Computed values

Crystal  Symmetry  Case  Theory  Result
Sn5Te6 (110)  #12  12.4 Å thick film  HSE06 hybrid DFT  density of states within about 0.2 eV of the Fermi level 0.379 states/eV per atom
Fe2Al  -  (0001) film, about 10 Å thick ({111} on the underlying cubic axes), with Mn for the outermost Fe  DFT (PBEsol)  density of states within about 0.2 eV of the Fermi level 0.550 states/eV per atom; spin polarisation near the Fermi level -5.66 %; largest spin moment on one atom 3.469 μB